Calculated properties

[PBE+D3(BJ)] monoclinic ordered In0.625Ga0.375Se0.625S0.375 (space group Pm, No. 6), (001) biaxial strain, ε = +2%: volume per atom = 27.1 Å^3/atom